crystal	case	theory	mean length of the S-Co bonds to the surface [Å]	mean length of the S-Si bonds to the surface [Å]	mean Bader charge of a molecule's largest adsorbed fragment [e]	change in the cell's dipole moment from the uninhibited surface (positive if its positive end points outward) [e Å]
bare CoSi2(111), ending in a Si-Co-Si trilayer	full inhibitor layer of butanethiol (bound by BuSH → C4H9S* + H*), 1.10 nm² cell, 3.6 molecules per nm²	r²SCAN+rVV10	2.32	2.20	-0.57	1.32